{"compound": "Y2RhPt5", "space_group": "Pbam, No. 55", "system": "neutral H in an interstitial position, 32-site supercell, all Δμ = 0 relative to the elemental phases", "method": "HSE06", "remark": "doubtful: it includes the strain energy of another functional's geometry", "E_form [eV]": -0.4}
{"compound": "Sc2HfSiO7", "space_group": "Cm, No. 8", "system": "neutral vacant O site (site 5 of 5), 44-site supercell, all Δμ = 0 relative to the elemental phases", "method": "r2SCAN+D3(BJ)-ATM", "E_form [eV]": 6.8}
{"compound": "Hf2FeIr2CuGa2", "space_group": "P-4m2, No. 115", "system": "neutral vacant Fe site, 32-site supercell, all Δμ = 0 relative to the elemental phases", "method": "PET-OMat-S (machine-learned potential)", "E_form [eV]": 0.0}
{"compound": "Hf6ZnGa2", "space_group": "P-62m, No. 189", "system": "neutral Hf on the Ga site, 27-site supercell, all Δμ = 0 relative to the elemental phases", "method": "PET-OMat-S (machine-learned potential)", "remark": "doubtful: it relaxed to a cell whose proportions differ from the given one's by over 8%", "E_form [eV]": 1.8}
{"compound": "Ga3AlN3P", "space_group": "Pm, No. 6", "system": "neutral vacant Ga site (site 3 of 3), 32-site supercell, all Δμ = 0 relative to the elemental phases", "method": "PBEsol", "E_form [eV]": 1.8}
{"compound": "V6MnCo", "space_group": "P4/mmm", "system": "neutral H interstitial, 32-atom cell, from the pure elements", "method": "r2SCAN+rVV10", "E_form [eV]": 0.1}
{"compound": "Cs2CoS2F", "space_group": "P-3m1, No. 164", "system": "neutral native Co interstitial, 24-site supercell, all Δμ = 0 relative to the elemental phases", "method": "vdW-DF2", "remark": "doubtful: it includes the strain energy of another functional's geometry", "E_form [eV]": 2.2}
{"compound": "PbCd3SSe3", "space_group": "Pmm2, No. 25", "system": "neutral Pb on the S site, 32-site supercell, all Δμ = 0 relative to the elemental phases", "method": "LDA", "remark": "doubtful: it includes the strain energy of another functional's geometry", "E_form [eV]": 2.6}
{"compound": "Mg3Y3PtGa2", "space_group": "P31m", "system": "neutral Y vacancy, 27-atom cell, from the pure elements", "method": "r2SCAN+SOC", "remark": "doubtful: it includes the strain energy of another functional's geometry", "E_form [eV]": 3.7}
{"compound": "KNa2ScI6", "space_group": "R3", "system": "neutral I vacancy (site 2 of 2), 30-atom cell, from the pure elements", "method": "r2SCAN", "E_form [eV]": 3.0}
{"compound": "Ga2Al5Sb7", "space_group": "R3m, No. 160", "system": "neutral vacant Sb site (site 7 of 7), 42-site supercell, all Δμ = 0 relative to the elemental phases", "method": "PBEsol", "E_form [eV]": 3.3}
{"compound": "RuPtNi2Al2", "space_group": "P4mm, No. 99", "system": "neutral vacant Ru site, 24-site supercell, all Δμ = 0 relative to the elemental phases", "method": "PET-OMat-S (machine-learned potential)", "E_form [eV]": 1.1}